Computed values

Task: estimate the harmonic transition-state theory on r2SCAN+rVV10//rev-vdW-DF2 result for the reaction CH3O* → HCHO* + H* on Ru/Si-terminated CsCl-type RuSi(110) (remark: the same calculation in rev-vdW-DF2 missed its lab check on barriers).
Answer: log10 of the forward rate constant in s⁻¹ (200 °C) 1.7, log10 of the forward rate constant in s⁻¹ (300 °C) 3.5, log10 of the forward rate constant in s⁻¹ (400 °C) 4.8 and log10 of the backward rate constant in s⁻¹ (300 °C, per site at unit coverages) 8.2

Task: estimate the harmonic transition-state theory on r2SCAN+rVV10//rev-vdW-DF2 result for the reaction CHNH* → CNH* + H* on Ru(10-11) (remark: the same calculation in rev-vdW-DF2 missed its lab check on barriers).
Answer: log10 of the forward rate constant in s⁻¹ (200 °C) 7.6, log10 of the forward rate constant in s⁻¹ (300 °C) 8.6, log10 of the forward rate constant in s⁻¹ (400 °C) 9.4 and log10 of the backward rate constant in s⁻¹ (300 °C, per site at unit coverages) 5.3

Q: What does harmonic transition-state theory on rev-vdW-DF2 give for c-[C(CHCH₂)CHCHCHCH]* + O* → c-[C(CHCH)CHCHCHCH]* + OH* on Ir(211) (remark: this method missed its lab check on barriers)?
A: The log10 of the forward rate constant in s⁻¹ (200 °C, per site at unit coverages) is -1.8, the log10 of the forward rate constant in s⁻¹ (300 °C, per site at unit coverages) is 0.7, the log10 of the forward rate constant in s⁻¹ (400 °C, per site at unit coverages) is 2.5 and the log10 of the backward rate constant in s⁻¹ (300 °C, per site at unit coverages) is 3.8.

Q: What does harmonic transition-state theory on RPBE//rev-vdW-DF2 give for the reaction of an adsorbed hydrogen atom with TiCl₂* to produce surface-bound TiCl and HCl species on the Si-terminated C49-TiSi₂(021) facet (unit cell with a < c < b) (remark: only an estimate, as no saddle converged)?
A: The log10 of the forward rate constant in s⁻¹ (200 °C, per site at unit coverages) is 3.4, the log10 of the forward rate constant in s⁻¹ (300 °C, per site at unit coverages) is 5.4, the log10 of the forward rate constant in s⁻¹ (400 °C, per site at unit coverages) is 6.8 and the log10 of the backward rate constant in s⁻¹ (300 °C, per site at unit coverages) is 12.3.

Task: estimate the harmonic transition-state theory on RPBE//rev-vdW-DF2 result for ligand loss from Ta(N(CH₃)₂)5* to give Ta(N(CH₃)₂)4* and N(CH₃)₂* on silicon-terminated TaSi₂(10-12) (remark: the reactant is unbound in this method, so this means little).
Answer: log10 of the forward rate constant in s⁻¹ (200 °C) -2.1, log10 of the forward rate constant in s⁻¹ (300 °C) 0.0 and log10 of the forward rate constant in s⁻¹ (400 °C) 1.5

Q: What does harmonic transition-state theory on r2SCAN+rVV10//rev-vdW-DF2 give for CH₂OH(a) → HCHO(a) + H(a) on the Mo(110) facet (remark: the same calculation in rev-vdW-DF2 missed its lab check on barriers)?
A: The log10 of the forward rate constant in s⁻¹ (200 °C) is 7.2, the log10 of the forward rate constant in s⁻¹ (300 °C) is 8.2, the log10 of the forward rate constant in s⁻¹ (400 °C) is 8.9 and the log10 of the backward rate constant in s⁻¹ (300 °C, per site at unit coverages) is -4.2.

Task: estimate the harmonic transition-state theory on RPBE//rev-vdW-DF2 result for the reaction Al(CH3)* → Al* + CH3* on Al/Sc-terminated Al3Sc(111) precovered with 9.5 C per nm² (surface cell area 1.16 nm²) (remark: the surface itself rearranges; the layer rearranges into a higher form than its reference, and a lower one may exist; the layer has a lower arrangement that the search missed; the barrier may be far too high, as the path may not begin at the reactant's lowest pose; may include a further rebuilding of the surface).
Answer: log10 of the forward rate constant in s⁻¹ (200 °C) 0.4, log10 of the forward rate constant in s⁻¹ (300 °C) 2.6 and log10 of the forward rate constant in s⁻¹ (400 °C) 4.2

Q: What does harmonic transition-state theory on rev-vdW-DF2 give for Si(CH₃)₂(OH)(ads) → Si(CH₃)₂(ads) + OH(ads) on W(110) (remark: this method missed its lab check on barriers)?
A: The log10 of the forward rate constant in s⁻¹ (200 °C) is 6.7, the log10 of the forward rate constant in s⁻¹ (300 °C) is 7.9, the log10 of the forward rate constant in s⁻¹ (400 °C) is 8.7 and the log10 of the backward rate constant in s⁻¹ (300 °C, per site at unit coverages) is 6.3.

Q: What does harmonic transition-state theory on rev-vdW-DF2 give for the reaction HMe-amd* → Me-amd* + H* on Ni-terminated δ-Ni2Si(100) (axes b < a < c) (HMe-amd: N,N'-dimethylacetamidine, Me-amd: N,N'-dimethylacetamidinate) (remark: this method missed its lab check on barriers)?
A: The log10 of the forward rate constant in s⁻¹ (200 °C) is 5.4, the log10 of the forward rate constant in s⁻¹ (300 °C) is 6.8, the log10 of the forward rate constant in s⁻¹ (400 °C) is 7.8, the log10 of the backward rate constant in s⁻¹ (300 °C, per site at unit coverages) is 5.9 and the log10 of the reaction probability per collision from the gas (300 °C) is 0.0.

Task: estimate the harmonic transition-state theory on r2SCAN+rVV10//rev-vdW-DF2 result for AlH* dissociation to Al* and H* on Al-terminated Al₃Ta(110) (remark: the same calculation in rev-vdW-DF2 missed its lab check on barriers).
Answer: log10 of the forward rate constant in s⁻¹ (200 °C) 12.5, log10 of the forward rate constant in s⁻¹ (300 °C) 12.7, log10 of the forward rate constant in s⁻¹ (400 °C) 12.7 and log10 of the backward rate constant in s⁻¹ (300 °C, per site at unit coverages) 11.2

Task: estimate the harmonic transition-state theory on RPBE//rev-vdW-DF2 result for the reaction CH2CHCHCH2O* → CH2CHCHCHO* + H* on Rh(111).
Answer: log10 of the forward rate constant in s⁻¹ (200 °C) 11.8, log10 of the forward rate constant in s⁻¹ (300 °C) 12.1, log10 of the forward rate constant in s⁻¹ (400 °C) 12.3 and log10 of the backward rate constant in s⁻¹ (300 °C, per site at unit coverages) 5.9

Q: What does harmonic transition-state theory on RPBE//rev-vdW-DF2 give for the decomposition of adsorbed MoH₂ to adsorbed MoH and adsorbed H on the silicon-terminated (10-11) face of hexagonal MoSi₂ (remark: the surface itself rearranges; an adsorbed atom has sunk below the surface; the barrier may be far too high, as the path may not begin at the reactant's lowest pose)?
A: The log10 of the forward rate constant in s⁻¹ (200 °C) is 10.7, the log10 of the forward rate constant in s⁻¹ (300 °C) is 11.2 and the log10 of the forward rate constant in s⁻¹ (400 °C) is 11.5.

Task: estimate the harmonic transition-state theory on RPBE//rev-vdW-DF2 result for the reaction CH3CH2CH2CH2* → CH3CH2CH2CH* + H* on Si-terminated NbSi2(10-12) (remark: the barrier may be too low, as DFT didn't follow the whole path).
Answer: log10 of the forward rate constant in s⁻¹ (200 °C) 4.3, log10 of the forward rate constant in s⁻¹ (300 °C) 5.8, log10 of the forward rate constant in s⁻¹ (400 °C) 6.9 and log10 of the backward rate constant in s⁻¹ (300 °C, per site at unit coverages) 8.4

Task: estimate the harmonic transition-state theory on RPBE//rev-vdW-DF2 result for Al(N(CH₃)₂)(acac)* → Al(acac)* + N(CH₃)₂* on the Al/Ni-terminated NiAl(110) surface (acac: acetylacetonate).
Answer: log10 of the forward rate constant in s⁻¹ (200 °C) 4.2, log10 of the forward rate constant in s⁻¹ (300 °C) 5.9, log10 of the forward rate constant in s⁻¹ (400 °C) 7.0 and log10 of the backward rate constant in s⁻¹ (300 °C, per site at unit coverages) 12.6

Q: What does harmonic transition-state theory on optB88-vdW//rev-vdW-DF2 give for the elementary step SiCl₂N(CH₃)₂* + * → SiClN(CH₃)₂* + Cl* on CoSi₂(111) with Si termination (remark: the same calculation in rev-vdW-DF2 missed its lab check on barriers)?
A: The log10 of the forward rate constant in s⁻¹ (200 °C) is 7.1, the log10 of the forward rate constant in s⁻¹ (300 °C) is 8.2, the log10 of the forward rate constant in s⁻¹ (400 °C) is 8.9 and the log10 of the backward rate constant in s⁻¹ (300 °C, per site at unit coverages) is 10.9.

Task: estimate the harmonic transition-state theory on rev-vdW-DF2 result for CH₂NH₂* → CH₂NH* + H* on the Sc/Si-terminated ScSi(010) surface (lattice constants c < a < b) (remark: this method missed its lab check on barriers).
Answer: log10 of the forward rate constant in s⁻¹ (200 °C) 4.2, log10 of the forward rate constant in s⁻¹ (300 °C) 5.7, log10 of the forward rate constant in s⁻¹ (400 °C) 6.8 and log10 of the backward rate constant in s⁻¹ (300 °C, per site at unit coverages) 3.5

Q: What does harmonic transition-state theory on optB88-vdW//rev-vdW-DF2 give for the reaction SiHCl* → SiCl* + H* on Si/Ti-terminated Ti5Si3(0001) (remark: the same calculation in rev-vdW-DF2 missed its lab check on barriers; the program warned about an electronic state; the barrier may be too low, as DFT didn't follow the whole path)?
A: The log10 of the forward rate constant in s⁻¹ (200 °C) is 5.0, the log10 of the forward rate constant in s⁻¹ (300 °C) is 6.4, the log10 of the forward rate constant in s⁻¹ (400 °C) is 7.3 and the log10 of the backward rate constant in s⁻¹ (300 °C, per site at unit coverages) is 1.5.

Task: estimate the harmonic transition-state theory on optB88-vdW//rev-vdW-DF2 result for the reaction Ru(Me-amd)2* + H* → Ru(Me-amd)* + HMe-amd* on Al-terminated RuAl(100) (HMe-amd: N,N'-dimethylacetamidine, Me-amd: N,N'-dimethylacetamidinate) (remark: the same calculation in rev-vdW-DF2 missed its lab check on barriers; only an estimate, as no saddle converged).
Answer: log10 of the forward rate constant in s⁻¹ (200 °C, per site at unit coverages) -7.9, log10 of the forward rate constant in s⁻¹ (300 °C, per site at unit coverages) -4.1, log10 of the forward rate constant in s⁻¹ (400 °C, per site at unit coverages) -1.4 and log10 of the backward rate constant in s⁻¹ (300 °C, per site at unit coverages) 2.0

Task: estimate the harmonic transition-state theory on r2SCAN+rVV10//rev-vdW-DF2 result for CH₃NH₂* dissociation into CH₃* and NH₂* on the Hf/N-terminated HfN(100) surface (remark: the same calculation in rev-vdW-DF2 missed its lab check on barriers; the program warned about an electronic state).
Answer: log10 of the forward rate constant in s⁻¹ (200 °C) -0.1, log10 of the forward rate constant in s⁻¹ (300 °C) 2.3, log10 of the forward rate constant in s⁻¹ (400 °C) 4.0, log10 of the backward rate constant in s⁻¹ (300 °C, per site at unit coverages) -11.5 and log10 of the reaction probability per collision from the gas (300 °C) -3.0

Task: estimate the harmonic transition-state theory on rev-vdW-DF2 result for the reaction cyclo[CCCH2CCHCHCHCH]* → cyclo[CCCH2CCCHCHCH]* + H* on Al/Ir-terminated IrAl(110) (remark: this method missed its lab check on barriers).
Answer: log10 of the forward rate constant in s⁻¹ (200 °C) 5.6, log10 of the forward rate constant in s⁻¹ (300 °C) 7.0, log10 of the forward rate constant in s⁻¹ (400 °C) 8.0 and log10 of the backward rate constant in s⁻¹ (300 °C, per site at unit coverages) 0.6

Q: What does harmonic transition-state theory on RPBE//rev-vdW-DF2 give for the reaction Pt(MeCp)(CH3)2* → Pt(MeCp)(CH3)* + CH3* on Si-terminated PtSi(011) (axes b < a < c) (remark: the barrier may be far too high, as the path may not begin at the reactant's lowest pose)?
A: The log10 of the forward rate constant in s⁻¹ (200 °C) is 7.7, the log10 of the forward rate constant in s⁻¹ (300 °C) is 8.7, the log10 of the forward rate constant in s⁻¹ (400 °C) is 9.4 and the log10 of the backward rate constant in s⁻¹ (300 °C, per site at unit coverages) is -4.7.

Q: What does harmonic transition-state theory on rev-vdW-DF2 give for SiCl₂I* dissociation to SiClI* + Cl* on the NiSi(111) surface exposing both Ni and Si (remark: this method missed its lab check on barriers)?
A: The log10 of the forward rate constant in s⁻¹ (200 °C) is 10.4, the log10 of the forward rate constant in s⁻¹ (300 °C) is 10.8 and the log10 of the forward rate constant in s⁻¹ (400 °C) is 11.0.

Task: estimate the harmonic transition-state theory on RPBE//rev-vdW-DF2 result for Al(CH₃)Br₂(a) → AlBr₂(a) + CH₃(a) at the Al-terminated Al₃Ti(110) surface.
Answer: log10 of the forward rate constant in s⁻¹ (200 °C) 8.2, log10 of the forward rate constant in s⁻¹ (300 °C) 8.9, log10 of the forward rate constant in s⁻¹ (400 °C) 9.3, log10 of the backward rate constant in s⁻¹ (300 °C, per site at unit coverages) 10.2 and log10 of the reaction probability per collision from the gas (300 °C) -0.3

Task: estimate the harmonic transition-state theory on r2SCAN+rVV10//rev-vdW-DF2 result for CH₂CHC(O)CHCHCHCH(a) → CH₂CHC(O)CHCHCHC(a) + H(a) on the Ni(111) facet (remark: the same calculation in rev-vdW-DF2 missed its lab check on barriers; close to its periodic image, so may depend on the cell's size).
Answer: log10 of the forward rate constant in s⁻¹ (200 °C) 8.6, log10 of the forward rate constant in s⁻¹ (300 °C) 9.4, log10 of the forward rate constant in s⁻¹ (400 °C) 10.0 and log10 of the backward rate constant in s⁻¹ (300 °C, per site at unit coverages) 8.5